Calculated properties

alpha-gallium nitride, zirconium substitutional on gallium (Zr_Ga), direction-averaged, q = +1, n_def = 1e20 cm⁻³, carrier-phonon scattering not included / PBEsol (partly with r2SCAN force constants) + T-matrix and Boltzmann transport (remark: the same calculation in r2SCAN missed its lab check on dopants that give free carriers; from a small supercell, whose images affect the defect strongly) / lattice thermal conductivity at 300 K with defect scattering from the mass difference only 198 W/(m K)
C (Fd-3m), N on C's site, neutral, 1 unpaired electron, 1e20 defects/cm³ / PBEsol (partly with r2SCAN force constants) + T-matrix and Boltzmann transport (remark: the same calculation in r2SCAN missed its lab check; leaves out scattering by the defect's spin or reorientation; from a small supercell, whose images affect the defect strongly) / lattice thermal conductivity at 300 K with defect scattering from the mass difference only 2220 W/(m K) / lattice thermal conductivity at 300 K with defect scattering from force-constant changes only 1180 W/(m K)